DFT results

According to ωB97M-V//ωB97X-D3(BJ), the gas-phase dissociation Ru(allyl)2⁻ → Ru(allyl) + allyl⁻ (remark: not checked against measurements) has a 0 K dissociation energy of 3.70 eV.